molybdenum aluminum silicide MoAlSi [P3<sub>2</sub>12] by r2SCAN meta-GGA → intrinsic resistivity at 300 K 47.1 μΩ·cm
C<sub>3</sub>N<sub>2</sub>Ti<sub>6</sub> [C2/m] by DFT (PBEsol) → intrinsic resistivity at 300 K 18.2 μΩ·cm
Rh-Cu-Al compound RhCuAl<sub>6</sub> [Cmmm] by r2SCAN meta-GGA → intrinsic resistivity at 300 K 9.4 μΩ·cm
cobalt platinum silicide CoPtSi<sub>4</sub> [P4/mmm], P = 3 GPa by r2SCAN meta-GGA → intrinsic resistivity at 300 K 14.0 μΩ·cm
MgV4AlC2 [P-6m2] by DFT (PBEsol) → intrinsic resistivity at 300 K 34.0 μΩ·cm
magnesium rhodium carbide Mg<sub>2</sub>Rh<sub>6</sub>C [Fm-3m] by DFT (PBEsol) → intrinsic resistivity at 300 K 14.0 μΩ·cm
B<sub>2</sub>CIr<sub>2</sub>La [I4/mmm] by r2SCAN meta-GGA → intrinsic resistivity at 300 K 16.3 μΩ·cm
Pt3In4 [Cmmm] by DFT (PBEsol) → intrinsic resistivity at 300 K 15.8 μΩ·cm
Y-Ir-Al compound YIr<sub>2</sub>Al<sub>3</sub> [P6/mmm] by r2SCAN meta-GGA → intrinsic resistivity at 300 K 21.8 μΩ·cm
vanadium boride V<sub>3</sub>B<sub>4</sub> [Immm], in the unit cell of Ti<sub>3</sub>B<sub>4</sub> by r2SCAN meta-GGA → intrinsic resistivity at 300 K 21.3 μΩ·cm
hafnium zirconium oxide Hf<sub>3</sub>ZrO [Pm-3m] by r2SCAN meta-GGA (remark: doubtful: two programs disagree under PBEsol) → intrinsic resistivity at 300 K 20.0 μΩ·cm
HfTiCSb [P63mc] by r2SCAN meta-GGA → intrinsic resistivity at 300 K 28.3 μΩ·cm
ordered Nb<sub>0.5</sub>Ta<sub>1.5</sub>Si [Fmm2], in the unit cell of HfTa<sub>3</sub>Si<sub>2</sub> by r2SCAN meta-GGA → intrinsic resistivity at 300 K 44.7 μΩ·cm
Ba-Ag-Ga compound BaAg<sub>2</sub>Ga<sub>3</sub> [P6/mmm] by DFT (PBEsol) → intrinsic resistivity at 300 K 22.0 μΩ·cm
Hf-Zn compound Hf<sub>2</sub>Zn [I4/mmm] by r2SCAN meta-GGA → intrinsic resistivity at 300 K 32.0 μΩ·cm
GeSi<sub>5</sub>Ta<sub>2</sub>Ti [C2] by DFT (PBEsol) → intrinsic resistivity at 300 K 14.2 μΩ·cm